Computed values

Au8SF6 (R-3, no. 148) by TM → mean atomic volume 15.9 Å³/atom
TaCo2Sb2 (P-3m1, no. 164) by DFT-PBEsol → lowest Γ-point phonon frequency excluding acoustic modes (imaginary reported as negative) 98.37 1/cm
KIrS2 (R3m) by SCAN → harmonic mean of the directional hole effective masses 0.950 m_0
K2HfCl2I4 (C2/m, no. 12), ε_[001] = +1.2%, uniaxial by SevenNet-0 (machine-learned potential) → mean atomic volume 39.9 Å³/atom
Sr2Mn2OS2F2 (I4/mmm, no. 139) by HISS → computed band gap 3.61 eV
CsCaP (P4/nmm, no. 129) by DFT-r2SCAN → lowest Γ-point phonon frequency excluding acoustic modes (imaginary reported as negative) 49.73 1/cm, orientationally averaged electronic relative permittivity εr,∞ 5.247, orientationally averaged refractive index in the long-wavelength limit 2.291, refractive index difference ne − no -0.047
LuScCu2O4 (P-3m1, no. 164) by DFT-PBEsol → shear modulus (VRH average) 40.99 GPa, Hill Young's modulus EH 112.0 GPa, single-crystal elastic constant C11 201.9 GPa, single-crystal elastic constant C12 70.86 GPa, single-crystal elastic constant C13 106.2 GPa
Hf6N2O (P-31m, no. 162) by DFT-r2SCAN (remark: doubtful: two programs disagree under PBEsol) → heat of formation -1.53 eV per atom
2H-tin disulfide by r2SCANh → computed minimum direct band gap 2.847 eV; vs experimental value: smallest direct gap 2.88 eV (CdI2 type, single crystal, forbidden direct transitions, optical absorption)
NaIF2 (P63/mmc) by DFT-r2SCAN → heat of formation -1.90 eV per atom
Li2B2ZrO6 (R-3m, no. 166) by HSE06+BSE → binding energy E_bind of the lowest momentum-direct exciton 0.821 eV, BSE refractive index at 589 nm 1.863
KNa2BiBr6 (R3), -0.8% biaxial strain in the (0001) plane by DFT-r2SCAN (remark: without LO-TO splitting) → highest phonon wavenumber at q = 0 (without LO–TO splitting) 169 1/cm
CsNa2Bi (Pmmn, no. 59) by DFT-r2SCAN → mean atomic volume 41.2 Å³/atom
ScCo4Au (F-43m) by WC (remark: doubtful) → DOS near EF (about ±0.2 eV) 1.316 states/eV per atom
Cd3S2Se (Immm, no. 71) by DFT (LDA) → heat of formation -0.54 eV per atom
Ta2Nb7 (C2/m, no. 12) by DFT-HSE06 → mean atomic volume 17.9 Å³/atom